DFT results

At the AM05 level, a nanosheet of Zn4Pb3GeO8 (remark: doubtful) shows an ionisation energy of 3.69 eV. According to rev-vdW-DF2, the (001) face of LiAgF4 in P2_1/c (8.1 Å thick layer) has an ionisation energy of 9.39 eV.